At the PET-OMat-S (machine-learned potential) level, hexagonal Zr6ZnSb2 (P-62m, No. 189) shows a Voigt–Reuss–Hill shear modulus of 49.05 GPa, an E_Hill of 127.5 GPa, an elastic constant C11 of 177.8 GPa, an elastic constant C12 of 75.51 GPa, an elastic constant C13 of 83.12 GPa and an elastic constant C33 of 128.1 GPa. At the SevenNet-l3i5 (machine-learned potential) level, BaRuO4 (I41/amd) shows a Voigt–Reuss–Hill shear modulus of 14.09 GPa, an E_Hill of 38.34 GPa, a Hill-averaged Poisson ratio of 0.360, a v_L (polycrystal) of 3.903 km/s, a transverse wave speed c_T in a polycrystalline solid of 1.823 km/s and a Debye temperature from elastic wave velocities of 226.1 K. At the SevenNet-0 (machine-learned potential) level, tetragonal Sc5Bi4S (I4/mmm, No. 139) shows a Voigt–Reuss–Hill shear modulus of 16.40 GPa, an E_Hill of 44.95 GPa, an elastic constant C11 of 75.54 GPa, an elastic constant C12 of 63.93 GPa, an elastic constant C13 of 33.68 GPa and an elastic constant C33 of 105.8 GPa. At the DFT-PBEsol level, CdMn2O4 (Imma) shows a Voigt–Reuss–Hill shear modulus of 47.21 GPa, an E_Hill of 126.9 GPa, a largest single-site spin moment (m_max) of 3.781 μ_B, a Hill-averaged Poisson ratio of 0.344, a v_L (polycrystal) of 5.775 km/s and a transverse wave speed c_T in a polycrystalline solid of 2.814 km/s.